Computed values

PBEsol ΔSCF on r2SCAN geometries predicts that an yttrium-for-tin substitution in rutile stannic oxide (charge -1, atom: Sn with 6 O at 2.02 to 2.08 Å, 3.2 Å from the defect) (remark: such values missed their lab check, which had only other elements) has an E_B(Sn 3d) − E_B(Sn 3d, perfect crystal) of -0.51 eV.